Calculated properties

Q: What does PBEsol give for the (110) surface plane of Heusler ScPd2Al (11.1 Å film)?
A: The work function is 3.99 eV.